Relaxed structures from a DFT study of these cases:
- S on N's site with added H near the interface of Si3N4 on the polar faces of GaN
- S on N's site near the interface of Si3N4 on the polar faces of GaN

They can include metastable forms and reference structures, such as a clean host or a free molecule. Learned potentials proposed many of the starting structures, and made any amorphous part.

A periodic cell (Ga75H22N145SSi50, charge +2), relaxed in r2SCAN:
293
Lattice="11.4786 0 0 -0.4415 11.4701 0 -0.2932 -0.2245 23.9293" pbc="T T T"
H 7.207 10.353 0.013
N 10.157 1.236 0.439
N 0.03 6.625 0.543
N 9.18 4.399 0.672
N 6.123 4.982 0.747
N 6.987 1.97 0.796
N 3.835 2.714 0.831
N 0.762 3.56 0.826
N 3.059 5.771 0.849
N 2.164 8.861 0.812
N 10.53 9.634 0.793
N 4.3 11.095 0.78
N 1.683 0.434 0.853
N 8.296 7.355 0.922
N 5.25 8.081 0.867
N 7.406 10.419 1.002
Ga 8.732 2.502 1.226
Ga 0.397 1.683 1.34
Ga 1.793 7.028 1.323
Ga 10.128 7.823 1.309
Ga 9.215 10.988 1.275
Ga 6.514 0.285 1.438
Ga 3.377 0.907 1.438
Ga 5.683 3.177 1.385
Ga 2.58 4.083 1.443
Ga 10.945 4.859 1.386
Ga 7.835 5.548 1.421
Ga 4.752 6.262 1.385
Ga 0.847 10.182 1.353
Ga 6.98 8.627 1.509
Ga 3.913 9.343 1.474
N 0.351 1.739 3.327
N 8.789 2.507 3.259
N 10.962 4.812 3.309
N 7.862 5.532 3.346
N 1.712 7.095 3.319
N 10.095 7.836 3.329
N 9.203 10.946 3.297
N 6.523 0.204 3.397
N 3.47 0.95 3.396
N 5.647 3.259 3.354
N 2.567 4.004 3.393
N 4.816 6.32 3.365
N 6.977 8.627 3.423
N 3.899 9.37 3.4
N 0.808 10.123 3.37
Ga 10.515 9.659 3.809
Ga 7.005 2.003 3.942
Ga -0.009 6.558 3.927
Ga 8.282 7.318 3.926
Ga 1.683 0.466 3.963
Ga 10.087 1.26 3.968
Ga 3.898 2.737 4.009
Ga 0.808 3.503 3.978
Ga 9.205 4.269 3.956
Ga 6.089 5.023 3.994
Ga 3.034 5.802 3.958
Ga 5.213 8.085 4.034
Ga 2.126 8.855 4.003
Ga 7.43 10.43 3.98
Ga 4.336 11.162 4.042
N 1.701 0.48 5.946
N 10.093 1.271 5.94
N 7.007 1.993 5.923
N 0.821 3.5 5.941
N 9.217 4.298 5.92
N 6.105 5.029 5.942
N 3.029 5.805 5.933
N -0.01 6.524 5.884
N 8.275 7.327 5.878
N 7.436 10.419 5.945
N 3.905 2.751 5.963
N 5.226 8.097 5.975
N 2.14 8.868 5.962
N 10.54 9.678 6.017
N 4.336 11.161 5.991
Ga 10.073 7.722 6.217
Ga 7.857 5.535 6.546
Ga 6.537 0.225 6.597
Ga 3.464 0.988 6.614
Ga 0.389 1.738 6.626
Ga 8.746 2.53 6.579
Ga 5.668 3.245 6.581
Ga 2.585 4.025 6.593
Ga 10.992 4.752 6.577
Ga 4.788 6.299 6.588
Ga 1.737 7.079 6.585
Ga 6.985 8.635 6.568
Ga 3.91 9.373 6.608
Ga 0.935 10.201 6.623
Ga 9.112 11.045 6.601
H 10.426 9.533 7.032
N 8.75 2.528 8.531
N 5.663 3.224 8.532
N 11.012 4.736 8.534
N 7.847 5.533 8.487
N 4.811 6.29 8.539
N 1.776 7.079 8.53
S 10.116 7.924 8.514
N 6.943 8.651 8.514
N 3.869 9.37 8.546
N 6.554 0.197 8.558
N 3.468 0.979 8.567
N 0.396 1.714 8.598
N 2.586 4.016 8.557
N 0.846 10.189 8.598
N 9.206 10.969 8.567
Ga 9.206 4.315 9.149
Ga 10.073 1.295 9.213
Ga 6.991 1.982 9.196
Ga 3.909 2.751 9.228
Ga 6.105 4.981 9.171
Ga 3.066 5.781 9.21
Ga 0.148 6.405 9.232
Ga 8.066 7.28 9.209
Ga 5.183 8.097 9.153
Ga 7.439 10.409 9.216
Ga 4.325 11.146 9.187
Ga 1.757 0.481 9.302
Ga 0.861 3.475 9.262
Ga 2.133 8.863 9.253
Ga 10.618 9.988 9.463
N 10.061 1.25 11.146
N 9.201 4.351 11.063
N 6.142 4.98 11.116
N 3.014 5.798 11.149
N -0.036 6.611 11.098
N 8.319 7.372 11.071
N 5.242 8.051 11.082
N 4.279 11.094 11.117
N 6.996 1.965 11.157
N 3.9 2.756 11.175
N 2.143 8.832 11.197
N 7.436 10.4 11.172
N 1.723 0.427 11.271
N 0.834 3.519 11.25
N 10.558 9.781 11.392
Ga 6.472 0.165 11.731
Ga 8.769 2.574 11.718
Ga 10.962 4.843 11.708
Ga 4.803 6.252 11.726
Ga 10.094 7.895 11.735
Ga 6.982 8.605 11.744
Ga 5.667 3.212 11.8
Ga 7.861 5.608 11.766
Ga 3.935 9.288 11.779
Ga 3.494 0.967 11.884
Ga 0.355 1.705 11.875
Ga 2.613 4.047 11.945
Ga 1.702 7.046 11.861
Ga 9.101 11.035 11.952
Ga 0.964 10.114 12.077
H 0.206 1.491 13.405
H 3.72 1.104 13.454
N 6.111 0.005 13.558
N 8.947 2.953 13.563
N 10.796 5.194 13.615
N 5.022 6.1 13.61
N 10.002 7.813 13.623
N 6.986 8.282 13.612
N 8.082 5.773 13.662
N 2.958 4.277 13.806
N 1.409 7.125 13.76
N 4.066 8.681 13.756
N 9.037 -0.013 13.947
N 5.587 3.129 13.873
H -0.017 4.528 14.05
N 1.581 9.813 13.975
H 6.558 3.382 14.095
Si 9.15 4.57 14.116
H 4.269 9.614 14.149
Si 8.406 7.422 14.168
Si 5.5 7.606 14.217
Si -0.213 6.835 14.283
Si 4.563 4.646 14.371
H 0.458 2.646 14.472
Si 2.394 8.33 14.508
H 9.336 10.965 14.51
Si 5.615 1.33 14.605
Si 6.965 11.168 14.634
Si 8.843 1.719 14.733
N 0.557 3.396 15.159
N 7.269 1.367 15.296
Si 2.182 3.901 15.279
Si 0.901 10.595 15.268
N 1.526 0.802 15.507
N 10.675 10.636 15.682
N 3.379 2.732 15.849
N 9.205 4.312 15.775
N 4.664 0.451 15.909
N 10.108 1.829 15.916
N 5.7 7.64 15.921
N 8.479 7.862 15.864
N 6.593 10.165 15.934
N -0.383 6.786 16.024
N 4.718 4.828 16.096
Si 10.624 3.451 16.193
N 2.812 8.035 16.184
Si -0.094 0.796 16.293
Si 3.027 1.171 16.284
H 9.042 5.096 16.395
N 1.96 5.253 16.4
Si 7.045 8.582 16.455
Si 9.81 7.58 16.912
Si 4.383 7.92 16.92
N 1.294 10.02 16.902
Si 5.277 10.857 16.933
Si 4.546 3.335 16.991
H 6.439 2.062 17.081
Si 3.453 5.388 17.211
Si 0.509 5.747 17.164
Si -0.36 10.187 17.307
N 4.253 9.571 17.541
N 11.087 4.204 17.626
Si 2.516 9.164 17.617
N 5.702 2.353 17.728
H 6.814 6.037 17.844
N 2.595 1.344 17.928
N -0.138 0.307 18.009
N 10.308 8.908 17.951
N 9.401 6.425 18.094
N 4.069 6.69 18.112
N 6.861 0.11 18.18
N 3.499 3.994 18.202
N 7.092 8.758 18.163
H 2.053 0.6 18.343
N 0.61 6.742 18.596
H 8.742 2.133 18.664
Si 7.93 5.981 18.801
Si 2.673 2.722 18.937
Si 7.379 10.351 18.89
N 9.648 2.197 19.123
Si 10.067 3.878 19.062
Si 5.919 1.262 19.159
N 8.361 4.416 19.34
N 2.113 8.843 19.346
Si 10.365 0.675 19.419
Si 10.57 6.504 19.379
N 8.985 10.663 19.511
Si 6.506 8.114 19.726
Si 10.116 9.288 19.655
Si 4.282 6.267 19.834
Si 1.612 7.26 19.948
N 4.983 -0.081 19.959
N 1.301 3.018 19.966
N 3.816 2.288 20.119
N 10.933 4.971 20.086
N 5.434 4.891 20.172
N 2.57 5.85 20.279
N 7.502 6.85 20.256
N 9.903 7.762 20.326
N 4.899 7.914 20.282
N 6.646 9.742 20.326
N 6.404 2.46 20.376
Si 7.117 4.025 20.433
N 2.147 0.308 20.508
Si 1.134 4.646 20.611
N -0.024 9.878 20.613
Si 1.721 10.054 20.592
Si 3.779 0.73 20.794
Si 4.898 3.356 20.752
Si 4.785 9.723 20.809
Si 1.134 1.587 21.049
N 10.993 0.927 21.134
H -0.383 10.694 21.125
Si 8.696 7.365 21.473
H 0.17 8.229 21.527
N 0.71 7.363 21.57
N 3.141 9.865 21.688
Si 7.266 10.082 21.921
N 8.367 0.277 22.145
N 7.362 4.296 22.171
N 0.78 4.823 22.325
N 8.213 8.736 22.34
N 4.513 3.633 22.409
N 9.548 6.02 22.368
N 5.536 10.137 22.416
H 7.558 0.827 22.459
N 4.08 0.933 22.473
Si 9.804 1.256 22.476
N 1.675 2.288 22.537
N 10.121 3.028 22.513
H 5.494 6.126 22.556
Si -0.162 6.229 22.633
Si 8.968 4.389 22.82
Si 5.782 4.724 22.92
Si 3.427 2.401 23.034
Si 0.382 3.343 23.029
Si 4.054 10.822 22.953
H 1.935 8.646 23.718
H 10.161 9.388 23.698
H 7.959 7.292 23.838
H 4.983 7.913 23.775

A periodic cell (Ga75H22N145SSi50, charge +2), relaxed in r2SCAN:
293
Lattice="11.4786 0 0 -0.4415 11.4701 0 -0.2932 -0.2245 23.9293" pbc="T T T"
H 7.168 10.323 0.008
N 10.152 1.234 0.43
N 0.026 6.62 0.536
N 9.178 4.396 0.676
N 1.68 0.433 0.841
N 6.984 1.964 0.805
N 3.833 2.709 0.836
N 0.757 3.558 0.828
N 6.122 4.975 0.755
N 2.164 8.851 0.802
N 10.526 9.632 0.763
N 4.296 11.091 0.78
N 3.057 5.762 0.855
N 8.289 7.348 0.913
N 5.25 8.073 0.873
N 7.395 10.406 0.99
Ga 8.731 2.496 1.231
Ga 0.391 1.676 1.337
Ga 1.786 7.021 1.32
Ga 10.123 7.828 1.305
Ga 0.838 10.176 1.338
Ga 9.208 10.977 1.263
Ga 6.514 0.275 1.444
Ga 3.37 0.899 1.438
Ga 5.681 3.17 1.394
Ga 2.575 4.074 1.448
Ga 10.943 4.861 1.393
Ga 7.835 5.547 1.431
Ga 4.749 6.255 1.391
Ga 6.982 8.617 1.52
Ga 3.911 9.336 1.468
N 0.345 1.732 3.328
N 8.785 2.5 3.265
N 10.959 4.809 3.318
N 1.7 7.075 3.314
N 10.092 7.832 3.29
N 0.815 10.113 3.331
N 9.194 10.948 3.255
N 6.519 0.192 3.405
N 3.466 0.941 3.401
N 5.642 3.251 3.365
N 2.562 3.991 3.4
N 7.86 5.529 3.355
N 4.811 6.311 3.372
N 6.982 8.617 3.434
N 3.903 9.36 3.396
Ga 1.674 0.447 3.943
Ga 7.003 1.992 3.942
Ga -0.037 6.572 3.934
Ga 8.307 7.318 3.937
Ga 10.508 9.664 3.861
Ga 10.078 1.236 3.967
Ga 3.892 2.725 4.012
Ga 0.798 3.496 3.977
Ga 9.201 4.26 3.957
Ga 6.09 5.018 3.998
Ga 3.026 5.792 3.952
Ga 5.217 8.077 4.033
Ga 2.122 8.841 3.967
Ga 7.444 10.425 3.981
Ga 4.333 11.15 4.043
N 10.489 9.663 5.834
N 7 1.978 5.928
N 0.806 3.494 5.95
N 9.208 4.274 5.924
N 6.104 5.019 5.949
N 3.023 5.785 5.933
N -0.049 6.548 5.897
N 8.294 7.325 5.894
N 2.125 8.842 5.934
N 1.672 0.433 5.951
N 10.086 1.224 5.952
N 3.891 2.726 5.977
N 5.213 8.089 5.98
N 7.448 10.41 5.955
N 4.328 11.15 6.004
Ga 10.084 7.851 6.254
Ga 0.771 10.098 6.446
Ga 7.867 5.539 6.535
Ga 6.549 0.204 6.591
Ga 3.431 0.956 6.599
Ga 0.373 1.718 6.6
Ga 8.75 2.494 6.57
Ga 5.665 3.232 6.572
Ga 2.573 4.01 6.586
Ga 10.973 4.77 6.559
Ga 4.782 6.289 6.58
Ga 1.717 7.057 6.558
Ga 6.986 8.626 6.552
Ga 3.882 9.36 6.592
Ga 9.204 10.92 6.587
H 1.645 10.753 8.371
N 8.736 2.532 8.532
N 5.66 3.223 8.532
N 10.992 4.754 8.529
N 7.852 5.548 8.486
N 4.81 6.285 8.538
N 1.776 7.029 8.518
S 10.15 7.989 8.53
N 6.95 8.653 8.51
N 3.861 9.359 8.546
N 0.884 10.076 8.501
N 6.54 0.191 8.565
N 3.423 0.954 8.59
N 0.368 1.743 8.608
N 2.579 3.997 8.562
N 9.219 10.981 8.573
Ga 9.192 4.318 9.143
Ga 5.197 8.091 9.142
Ga 10.042 1.304 9.216
Ga 6.984 1.977 9.193
Ga 3.922 2.759 9.226
Ga 6.113 4.987 9.163
Ga 3.073 5.758 9.206
Ga 0.127 6.419 9.226
Ga 8.092 7.295 9.198
Ga 7.445 10.41 9.205
Ga 4.32 11.131 9.2
Ga 0.833 3.528 9.259
Ga 2.174 8.754 9.264
Ga 1.741 0.771 9.485
Ga 10.624 10.033 9.453
N 9.197 4.355 11.062
N 6.144 4.982 11.113
N 3.016 5.795 11.148
N -0.035 6.616 11.097
N 8.325 7.379 11.067
N 5.243 8.053 11.077
N 4.271 11.095 11.132
N 10.055 1.26 11.155
N 6.989 1.967 11.157
N 3.897 2.75 11.18
N 2.143 8.827 11.198
N 7.44 10.403 11.17
N 0.826 3.526 11.259
N 1.712 0.459 11.351
N 10.579 9.798 11.384
Ga 6.477 0.166 11.734
Ga 8.755 2.584 11.72
Ga 10.951 4.856 11.712
Ga 4.806 6.254 11.723
Ga 10.098 7.904 11.729
Ga 6.984 8.607 11.738
Ga 5.669 3.219 11.802
Ga 7.862 5.617 11.763
Ga 3.939 9.284 11.786
Ga 3.521 0.974 11.933
Ga 0.31 1.743 11.934
Ga 1.701 7.036 11.868
Ga 2.612 4.051 11.951
Ga 9.1 11.04 11.956
Ga 0.962 10.1 12.094
H 3.718 1.116 13.493
H 0.16 1.507 13.451
N 6.114 0.016 13.561
N 8.943 2.961 13.565
N 10.793 5.202 13.618
N 5.022 6.104 13.609
N 10.004 7.825 13.618
N 6.986 8.289 13.607
N 8.083 5.782 13.66
N 2.958 4.281 13.808
N 1.409 7.13 13.763
N 4.067 8.684 13.756
N 9.04 -0.009 13.949
N 5.588 3.135 13.875
N 1.584 9.817 13.976
H 6.56 3.388 14.095
H -0.018 4.537 14.054
Si 9.147 4.578 14.12
Si 8.408 7.432 14.166
Si 5.503 7.609 14.218
H 4.27 9.616 14.152
Si -0.215 6.843 14.286
Si 4.564 4.652 14.374
H 0.461 2.653 14.484
Si 2.397 8.331 14.513
H 9.339 10.97 14.514
Si 5.623 1.338 14.616
Si 6.967 11.173 14.638
Si 8.846 1.726 14.736
N 0.558 3.409 15.162
N 7.275 1.373 15.301
Si 2.184 3.909 15.285
Si 0.903 10.601 15.271
N 1.529 0.808 15.504
N 10.677 10.643 15.681
N 3.38 2.738 15.849
N 9.203 4.318 15.778
N 4.667 0.458 15.912
N 10.114 1.836 15.914
N 5.701 7.646 15.92
N 8.48 7.869 15.861
N 6.593 10.169 15.935
N -0.385 6.793 16.024
N 4.718 4.834 16.097
Si 10.625 3.459 16.197
N 2.814 8.04 16.184
Si -0.092 0.801 16.297
Si 3.028 1.178 16.286
H 9.039 5.099 16.401
N 1.961 5.262 16.401
Si 7.046 8.587 16.458
Si 9.809 7.585 16.914
Si 4.385 7.925 16.922
N 1.295 10.023 16.9
Si 5.279 10.862 16.938
Si 4.547 3.341 16.994
H 6.445 2.074 17.089
Si 3.453 5.394 17.215
Si 0.508 5.753 17.166
Si -0.36 10.192 17.309
N 4.253 9.576 17.54
N 11.088 4.21 17.628
Si 2.517 9.168 17.621
N 5.702 2.36 17.73
H 6.816 6.038 17.841
N 2.593 1.35 17.927
N -0.137 0.311 18.009
N 10.307 8.913 17.95
N 9.4 6.428 18.093
N 4.072 6.695 18.113
N 6.859 0.116 18.181
N 3.497 3.998 18.201
N 7.092 8.762 18.163
H 2.059 0.604 18.347
N 0.609 6.748 18.595
H 8.734 2.14 18.683
Si 7.929 5.984 18.802
Si 2.674 2.726 18.94
Si 7.378 10.357 18.892
N 9.65 2.201 19.118
Si 10.067 3.882 19.065
Si 5.914 1.268 19.163
N 8.36 4.419 19.343
N 2.112 8.847 19.345
Si 10.365 0.68 19.423
Si 10.571 6.508 19.38
N 8.985 10.668 19.508
Si 6.506 8.118 19.729
Si 10.114 9.292 19.657
Si 4.282 6.27 19.839
N 4.981 -0.078 19.957
N 1.303 3.022 19.967
Si 1.611 7.264 19.95
N 3.823 2.288 20.113
N 10.935 4.975 20.085
N 5.432 4.894 20.172
N 2.57 5.854 20.277
N 7.5 6.853 20.254
N 9.901 7.765 20.324
N 4.898 7.918 20.283
N 6.644 9.747 20.326
N 6.406 2.464 20.378
Si 7.117 4.03 20.438
N 2.145 0.313 20.506
Si 1.134 4.649 20.615
N -0.025 9.882 20.612
Si 1.72 10.059 20.593
Si 3.778 0.731 20.796
Si 4.899 3.358 20.756
Si 4.784 9.727 20.81
N 10.992 0.931 21.134
Si 1.133 1.591 21.052
H -0.384 10.698 21.125
Si 8.695 7.367 21.474
H 0.168 8.23 21.528
N 0.708 7.364 21.567
N 3.139 9.869 21.686
Si 7.266 10.089 21.922
N 8.363 0.283 22.138
N 7.36 4.298 22.175
N 0.78 4.824 22.324
N 8.21 8.741 22.331
N 4.511 3.633 22.412
N 9.545 6.02 22.364
N 5.534 10.142 22.413
H 7.555 0.832 22.455
N 4.078 0.935 22.473
Si 9.801 1.259 22.482
N 1.674 2.292 22.537
N 10.12 3.032 22.511
H 5.49 6.122 22.564
Si -0.165 6.229 22.636
Si 8.967 4.391 22.826
Si 5.78 4.721 22.931
Si 3.425 2.401 23.04
Si 0.38 3.345 23.032
Si 4.051 10.824 22.956
H 1.94 8.627 23.709
H 10.155 9.384 23.67
H 7.939 7.279 23.831
H 4.989 7.9 23.781

A periodic cell (Ga75H22N145SSi50, charge +2), relaxed in r2SCAN:
293
Lattice="11.4786 0 0 -0.4415 11.4701 0 -0.2932 -0.2245 23.9293" pbc="T T T"
H 7.149 10.317 0
N 10.158 1.235 0.419
N 0.035 6.618 0.527
N 9.185 4.396 0.674
N 6.992 1.965 0.799
N 3.842 2.714 0.827
N 0.764 3.564 0.822
N 6.129 4.976 0.751
N 3.071 5.757 0.84
N 2.168 8.855 0.828
N 10.541 9.634 0.787
N 4.309 11.093 0.771
N 1.684 0.431 0.925
N 8.292 7.345 0.903
N 5.264 8.067 0.861
N 7.396 10.404 0.978
Ga 8.735 2.5 1.231
Ga 9.203 10.984 1.24
Ga 0.381 1.695 1.328
Ga 1.794 7.006 1.302
Ga 10.125 7.815 1.284
Ga 6.527 0.278 1.444
Ga 3.403 0.909 1.423
Ga 5.691 3.174 1.391
Ga 2.584 4.075 1.446
Ga 10.947 4.862 1.392
Ga 7.841 5.545 1.429
Ga 4.759 6.253 1.39
Ga 3.937 9.337 1.449
Ga 0.845 10.171 1.376
Ga 6.993 8.616 1.518
N 9.186 10.965 3.232
N 0.33 1.766 3.31
N 8.792 2.505 3.264
N 10.963 4.819 3.316
N 1.707 7.054 3.295
N 10.095 7.82 3.268
N 6.531 0.199 3.401
N 3.508 0.959 3.379
N 5.656 3.26 3.36
N 2.57 3.99 3.397
N 7.868 5.531 3.353
N 4.818 6.315 3.37
N 6.998 8.62 3.43
N 3.939 9.364 3.374
N 0.825 10.117 3.445
Ga 10.445 9.646 3.81
Ga 1.705 0.541 3.854
Ga 7.012 1.999 3.949
Ga -0.031 6.574 3.938
Ga 8.312 7.312 3.943
Ga 2.197 8.785 3.914
Ga 10.079 1.242 3.974
Ga 3.914 2.74 4.02
Ga 0.801 3.517 3.987
Ga 9.208 4.263 3.965
Ga 6.1 5.022 4.004
Ga 3.039 5.783 3.963
Ga 5.24 8.075 4.04
Ga 7.445 10.43 3.989
Ga 4.35 11.156 4.045
N 10.474 9.664 5.801
Ga 0.819 10.149 5.849
N 1.701 0.499 5.891
N 7.01 1.983 5.928
N 0.814 3.502 5.95
N 9.219 4.277 5.927
N 3.025 5.798 5.938
N -0.039 6.558 5.897
N 8.305 7.33 5.895
N 2.161 8.834 5.902
N 10.096 1.22 5.951
N 3.903 2.736 5.974
N 6.112 5.027 5.95
N 5.221 8.097 5.981
N 7.462 10.411 5.957
N 4.34 11.153 5.994
Ga 10.095 7.854 6.273
Ga 7.876 5.541 6.546
Ga 6.562 0.208 6.598
Ga 3.455 0.963 6.619
Ga 0.377 1.728 6.621
Ga 8.761 2.495 6.581
Ga 5.675 3.238 6.585
Ga 2.582 4.016 6.598
Ga 10.983 4.774 6.576
Ga 4.789 6.296 6.591
Ga 1.718 7.069 6.581
Ga 6.994 8.627 6.565
Ga 3.897 9.374 6.611
Ga 9.214 10.922 6.613
H 0.686 10.222 7.899
N 8.754 2.523 8.536
N 5.667 3.225 8.537
N 11.012 4.746 8.538
N 7.854 5.537 8.491
N 4.811 6.29 8.543
N 1.774 7.083 8.533
S 10.135 7.967 8.536
N 6.947 8.648 8.518
N 6.548 0.193 8.563
N 3.458 0.974 8.577
N 0.401 1.71 8.604
N 2.587 4.014 8.563
N 3.861 9.367 8.55
N 9.212 10.962 8.589
N 0.838 10.198 8.9
Ga 9.207 4.312 9.149
Ga 10.073 1.289 9.219
Ga 6.994 1.979 9.198
Ga 3.915 2.752 9.229
Ga 6.112 4.985 9.17
Ga 3.066 5.778 9.212
Ga 0.138 6.418 9.239
Ga 8.085 7.283 9.209
Ga 5.191 8.095 9.155
Ga 7.436 10.41 9.217
Ga 4.321 11.144 9.195
Ga 0.856 3.482 9.261
Ga 2.168 8.825 9.309
Ga 1.767 0.543 9.388
Ga 10.533 9.979 9.568
N 9.204 4.349 11.067
N 6.145 4.983 11.116
N -0.032 6.616 11.11
N 8.326 7.371 11.078
N 5.244 8.053 11.088
N 4.275 11.095 11.129
N 10.064 1.245 11.158
N 6.997 1.964 11.16
N 3.905 2.756 11.181
N 3.016 5.797 11.153
N 2.155 8.825 11.24
N 7.439 10.399 11.18
N 1.732 0.45 11.343
N 0.833 3.52 11.255
N 10.543 9.784 11.477
Ga 6.476 0.163 11.733
Ga 8.77 2.573 11.721
Ga 10.962 4.845 11.712
Ga 4.806 6.253 11.728
Ga 6.987 8.603 11.75
Ga 5.674 3.217 11.802
Ga 7.864 5.607 11.768
Ga 10.094 7.887 11.766
Ga 3.946 9.289 11.807
Ga 3.514 0.978 11.916
Ga 0.343 1.72 11.91
Ga 2.614 4.047 11.947
Ga 1.705 7.037 11.883
Ga 9.089 11.043 11.994
Ga 0.967 10.114 12.111
H 0.16 1.515 13.434
H 3.795 1.135 13.487
N 6.113 -0.006 13.559
N 8.942 2.949 13.569
N 10.797 5.185 13.622
N 5.02 6.098 13.613
N 10.003 7.797 13.648
N 6.989 8.275 13.619
N 8.081 5.766 13.667
N 2.958 4.271 13.81
N 1.412 7.117 13.779
N 4.072 8.677 13.774
N 5.589 3.132 13.872
N 9.033 -0.013 13.967
N 1.591 9.808 13.994
H 6.56 3.38 14.101
H -0.016 4.517 14.053
Si 9.15 4.564 14.121
Si 8.406 7.412 14.179
Si 5.504 7.6 14.225
H 4.275 9.607 14.175
Si -0.21 6.823 14.299
Si 4.565 4.643 14.373
H 0.457 2.645 14.482
Si 2.398 8.323 14.523
H 9.333 10.965 14.529
Si 5.595 1.323 14.595
Si 6.959 11.17 14.645
Si 8.833 1.721 14.744
N 0.559 3.392 15.171
N 7.256 1.368 15.298
Si 2.184 3.897 15.285
Si 0.905 10.593 15.281
N 1.527 0.8 15.509
N 10.677 10.633 15.688
N 9.205 4.309 15.781
N 4.66 0.442 15.913
N 10.105 1.828 15.924
N 3.382 2.727 15.852
N 5.702 7.634 15.929
N 8.479 7.854 15.874
N 6.591 10.16 15.94
N -0.381 6.778 16.036
N 4.72 4.824 16.097
Si 10.624 3.449 16.201
N 2.814 8.031 16.197
Si -0.095 0.795 16.296
Si 3.027 1.167 16.289
H 9.039 5.093 16.4
N 1.964 5.249 16.407
Si 7.046 8.578 16.461
Si 9.813 7.576 16.919
Si 4.387 7.917 16.929
N 1.297 10.021 16.913
Si 5.277 10.853 16.938
Si 4.55 3.331 16.992
H 6.437 2.052 17.076
Si 3.458 5.384 17.215
Si 0.513 5.741 17.172
Si -0.359 10.187 17.314
N 4.256 9.567 17.549
N 11.089 4.2 17.633
Si 2.519 9.162 17.625
N 5.705 2.347 17.728
H 6.818 6.034 17.849
N 2.595 1.341 17.932
N -0.137 0.307 18.012
N 10.312 8.905 17.956
N 9.404 6.422 18.102
N 4.076 6.684 18.117
N 6.866 0.108 18.181
N 3.505 3.99 18.204
N 7.096 8.754 18.167
H 2.05 0.6 18.346
N 0.615 6.738 18.602
H 8.744 2.133 18.664
Si 7.933 5.979 18.807
Si 2.676 2.72 18.938
Si 7.383 10.348 18.891
N 9.647 2.195 19.127
Si 10.069 3.875 19.068
Si 5.925 1.26 19.159
N 8.364 4.414 19.345
Si 10.365 0.674 19.421
Si 10.575 6.501 19.384
N 2.117 8.839 19.351
N 8.988 10.66 19.513
Si 6.51 8.112 19.73
Si 10.12 9.286 19.66
Si 4.287 6.264 19.838
N 4.986 -0.081 19.958
N 1.304 3.016 19.968
Si 1.617 7.257 19.952
N 3.817 2.288 20.122
N 10.937 4.968 20.09
N 5.439 4.89 20.173
N 2.576 5.847 20.281
N 7.505 6.849 20.261
N 9.909 7.76 20.33
N 4.903 7.912 20.286
N 6.649 9.741 20.326
N 6.407 2.458 20.376
Si 7.121 4.022 20.437
N 2.149 0.306 20.509
Si 1.14 4.644 20.61
N -0.02 9.877 20.619
Si 1.724 10.052 20.595
Si 3.781 0.729 20.792
Si 4.902 3.355 20.751
Si 4.79 9.721 20.807
Si 1.136 1.585 21.049
N 10.995 0.927 21.134
H -0.379 10.696 21.126
Si 8.7 7.366 21.475
H 0.175 8.226 21.528
N 0.716 7.361 21.571
N 3.145 9.865 21.689
Si 7.274 10.087 21.918
N 8.367 0.283 22.134
N 7.365 4.291 22.175
N 0.789 4.821 22.321
N 8.22 8.741 22.335
H 7.558 0.832 22.449
N 4.516 3.633 22.408
N 9.55 6.018 22.365
N 5.542 10.139 22.412
N 4.081 0.933 22.472
Si 9.803 1.261 22.47
N 1.674 2.28 22.542
N 10.124 3.032 22.508
H 5.499 6.122 22.56
Si -0.159 6.223 22.628
Si 8.971 4.389 22.822
Si 5.787 4.72 22.925
Si 4.062 10.824 22.947
Si 3.431 2.404 23.031
Si 0.384 3.344 23.026
H 1.919 8.654 23.733
H 10.212 9.398 23.691
H 7.933 7.276 23.821
H 5.01 7.888 23.769
